First-principles data

CuPt-ordered In0.5Ga0.5P in R3m by DFT-PBEsol -> conduction-band effective mass 0.08 mₑ [experimental value: In0.5Ga0.5P (partially ordered, R3m): electron mass = 0.08 m_e (film, from linear shift of interface free-electron to acceptor line in GaAs/In0.5Ga0.5P heterostructure, magneto-photoluminescence)]
Sc3AlO6 in Cm, on the lattice of Ga3AlO6 by DFT-PBEsol -> conduction-band effective mass 0.85 mₑ